Simulation summary

Within DFT-r2SCAN, Co2 Mn1 N1 Pt1 in P4/mmm is found to have a Re(ε) at 633 nm of 5.7 and an imaginary part of the relative permittivity at 633 nm of 20.